PBEsol on HSE06 geometries gives a nearest-neighbor Zn_In–F_i pair in bixbyite indium oxide (Ia-3) (charge -1, spin 1/2, on the In site with 6 O at a mean 2.18 Å, about C1 symmetry, nucleus: O with 3 In at 2.11 to 2.17 Å and 1 Zn at 2.28 Å, 2.63 Å from the atom with the most spin) (remark: the sign means little, as η is near 1) a quadrupole coupling eQVzz/h of ¹⁷O of -0.18 MHz.
r²SCAN gives zinc diffusing by the vacancy mechanism in hexagonal Os (osmium) (P6_3/mmc) (on Os's site, paired with a vacancy of Os) a Bader charge of Zn (in the lowest state) of 0.46 e, a magnetic moment of Zn (in the lowest state) of 0 μB, a relaxation volume (in the lowest state) of -4.0 Å³ and a shortest Zn-Os distance (in the lowest state) of 2.66 Å.
PBEsol ΔSCF on HSE06 geometries predicts that an O atom (bonded to 3 Hf at 2.04 to 2.18 Å; 2.2 Å from the defect's centre; 2.9 Å into the amorphous HfO2 from the SiO2/HfO2 interface nearest the channel's upper face) at an O vacancy (charge +2; 1.1 Å into the amorphous HfO2 from the SiO2/HfO2 interface nearest the channel's upper face) in a stack of Si(001)/SiO2/HfO2 stack (remark: atoms' shifts narrowly missed their lab check; one small model of the interface; includes a wider rearrangement of the stack; a final state kept from drawing electrons into an empty level; without the defect, a final state kept from drawing electrons into an empty level) has a core-level O 1s binding-energy shift (relative to the same atom without the defect) of 0.67 eV, an initial-state part of the O 1s shift (relative to the same atom without the defect) of 0.65 eV and a final-state (screening) part of the O 1s shift (relative to the same atom without the defect) of 0.02 eV.
HSE predicts that a nearest-neighbor N_O–V_Zn pair in wurtzite zinc oxide (P6_3mc) (net spin 2 μB at charge +1 and 1 μB at charge 0, in a metastable form at charge +1) (remark: one charge is never the lowest (negative U); such barriers missed their lab check, and real ones can be far lower) has a classical capture barrier from the configuration-coordinate curves (electron capture at charge +1) of 0.12 eV.